Calculated properties

TASK run on N vacancy near the Si3N4/polar-Al0.25Ga0.75N interfaces, depth 1.8 Å in a-Si3N4 from interface 2 with the N face (000-1) of Al0.25Ga0.75N, site with 3 Si neighbours (remark: one site in one model; the carrier is trapped on other atoms nearby; the same calculation in HSE06 missed its lab check) finished: effective correlation energy U (charge +1) = 1.57 eV, effective correlation energy U (charge 0) = -1.93 eV